First-principles data

[DFT-r2SCAN] cesium strontium fluoride (CsSrF3) (R-3c, No. 167), V_F^{×}, 30-atom cell, from the pure elements: defect formation energy = 6.57 eV
[DFT-r2SCAN] barium iron tantalum oxide (Ba3FeTa2O9) (P-3m1, No. 164), V_O^{×} (next to 1 Fe and 1 Ta), 30-atom cell, from the pure elements (remark: doubtful: the reference from which the result counts may be unsound): defect formation energy = 6.23 eV
[r2SCAN+SOC] beryllium mercury telluride (BeHg6Te7) (R3, No. 146), Cu_i^{×}, 28-atom cell, from the pure elements (remark: doubtful: it includes the strain energy of another functional's geometry): defect formation energy = 1.21 eV
[DFT-r2SCAN] intermetallic HfZrFe4 (F-43m, No. 216), V_Zr^{×}, 24-atom cell, from the pure elements: defect formation energy = 3.65 eV
[DFT-PBEsol] Mo2Ru2CN (Pm), neutral N-on-Ru antisite (next to 2 C and 1 N), 36-atom cell, from the pure elements (remark: doubtful: it relaxed to a cell whose proportions differ from the given one's by over 8%): defect formation energy = 1.40 eV
[MACE-MPA-0 (machine-learned potential)] hafnium tin oxide (HfSn3O8) (Immm, No. 71), H_i^{×}, 24-atom cell, from the pure elements: defect formation energy = -0.17 eV
[DFT-HSE06] tantalum cobalt silicide (Ta4CoSi) (I422, No. 97), V_Ta^{×}, 24-atom cell, from the pure elements (remark: doubtful: it includes the strain energy of another functional's geometry): defect formation energy = 4.16 eV
[PET-OMat-S (machine-learned potential)] In4Al3P2As5 (Cm, No. 8), V_Al^{×} (next to 1 As and 3 P), 56-atom cell, from the pure elements: defect formation energy = 3.17 eV
[DFT (LDA)] intermetallic Ca3Y (P4/nmm, No. 129), V_Ca^{×} (site 2 of 3), 32-atom cell, Ca-rich: defect formation energy = 1.45 eV
[BEEF-vdW] copper germanide (Cu5Ge) (C2/m, No. 12), Cu_Ge^{×}, 36-atom cell, Cu-rich (remark: doubtful: it includes the strain energy of another functional's geometry): defect formation energy = -0.05 eV
[DFT-PBEsol] Y5Pd4Ga (P4/mmm), neutral Ga vacancy, 40-atom cell, from the pure elements: defect formation energy = 1.64 eV
[DFT-r2SCAN] zirconium lead selenide (Zr5Pb3Se) (P63/mcm, No. 193), Pb_i^{×}, 36-atom cell, from the pure elements: defect formation energy = 6.11 eV
[DFT-r2SCAN] intermetallic MgYAu4Al2 (R-3m, No. 166), V_Mg^{×}, 32-atom cell, from the pure elements: defect formation energy = 0.88 eV
[AM05] intermetallic AuAgIn (I4mm, No. 107), Ag_Au^{×}, 27-atom cell, from the pure elements (remark: doubtful: it includes the strain energy of another functional's geometry): defect formation energy = 0.25 eV
[DFT-r2SCAN] magnesium silver phosphide (MgAgP) (F-43m, No. 216), P_Mg^{×}, 24-atom cell, from the pure elements: defect formation energy = 3.79 eV
[WC] AuCu3-type YTl3 (Pm-3m, No. 221), Y_Tl^{×}, 32-atom cell, Tl-rich (remark: doubtful: it includes the strain energy of another functional's geometry): defect formation energy = 0.92 eV
[r2SCAN+SOC] Sc5ZrP6 (C2/m), neutral Sc-on-P antisite (site 2 of 2), 36-atom cell, from the pure elements (remark: doubtful: it includes the strain energy of another functional's geometry): defect formation energy = 5.83 eV
[rev-vdW-DF2] Cd2Hg4Se3Te3 (Cm, No. 8), Se_Te^{×} (next to 1 Cd and 3 Hg), 36-atom cell, from the pure elements: defect formation energy = 0.01 eV
[DFT-r2SCAN] barium lead chloride (BaPbCl4) (P4/mmm, No. 123), V_Cl^{×}, 24-atom cell, from the pure elements: defect formation energy = 3.87 eV
[DFT-r2SCAN] Mg3Rh3Bi (R-3m), neutral Bi-on-Mg antisite, 28-atom cell, from the pure elements: defect formation energy = 1.76 eV
[r2SCAN+SOC] intermetallic MgPd2Cu (P4/mmm, No. 123), V_Mg^{×}, 32-atom cell, from the pure elements (remark: doubtful: it includes the strain energy of another functional's geometry): defect formation energy = 2.42 eV
[DFT-PBEsol] intermetallic CoGa4Al (I4/mcm, No. 140), V_Co^{×}, 24-atom cell, from the pure elements: defect formation energy = 1.88 eV
[PET-OMat-S (machine-learned potential)] V6MnIn (Pm-3), neutral V-on-In antisite, 32-atom cell, from the pure elements: defect formation energy = -1.07 eV
[DFT-PBEsol] GaAsS3Se (P1, No. 1), V_Ga^{×}, 36-atom cell, from the pure elements: defect formation energy = 2.70 eV